DFT results

isolated neutral Lu–Re diatomic system, spin treatment: unrestricted, state: lowest found by scalar-relativistic PBE0 (remark: unlike r2SCAN's) => number of unpaired electrons (nα − nβ) at r = 0.45 Å 4